Computed values

compound	symmetry	case	theory	remark	formation energy per atom [eV/atom]	experiment
orthorhombic Ag2SO4	-	-	DFT-LDA	doubtful: it includes the strain energy of another functional's geometry	-1.0	formation enthalpy -715 kJ/mol, or -1.06 eV/atom (orthorhombic, 298 K)
monoclinic SnCdAsP	Cc	-	PET-OMat-S (machine-learned potential)	-	-0.1	-
1T-VS2	-	-	rev-vdW-DF2	-	-1.0	-
trigonal Zr2HfCN2	P-3m1	-	DFT (PBEsol)	-	-1.7	-
monoclinic GaInSSe	Cm	nanosheet, 1-layer slab	PBE+D3(BJ)	-	-0.5	-
monoclinic Sn4SSe7	Pm	nanosheet, 1-layer slab	PET-OMAD-S+D3(BJ) (machine-learned potential)	-	-0.3	-
monoclinic TiZrN2Cl2	P2/m	nanosheet, 1-layer slab	PET-OMAD-S+D3(BJ) (machine-learned potential)	-	-1.8	-
WMoO6	P21	-	DFT (PBE)	-	-2.1	-
tetragonal LaGe2TaO8	I-4m2	-	DFT (PBEsol)	-	-2.3	-
monoclinic Zn2Mg2H5F3	Cm	-	PET-MAD-S 1.6 (machine-learned potential)	-	-1.2	-
aluminum indium gallium selenide (Al3In2GaSe6)	-	nanosheet	optB86b-vdW	doubtful: it includes the strain energy of another functional's geometry	-0.6	-
orthorhombic Pb2Cs2Cl3I2Br	Pmmm	-	r2SCAN+SOC	doubtful: it includes the strain energy of another functional's geometry	-1.5	-
BiSbBr6	C2	sheet, 1 layer	PBE+D3(BJ)	-	-0.9	-
orthorhombic GaIn3P2Sb2	Fmm2	-	SevenNet-l3i5 (machine-learned potential)	-	-0.2	-
Sc2O3	R-3c	-	DFT (PBEsol)	-	-3.6	Sc2O3 (cubic, Ia-3): formation enthalpy -1909 kJ/mol, or -3.957 eV/atom
hexagonal lanthanum nickel zinc germanide (La2Ni4Zn3Ge3)	P6/mmm	-	DFT (PBE)	doubtful: it includes the strain energy of another functional's geometry	-0.4	-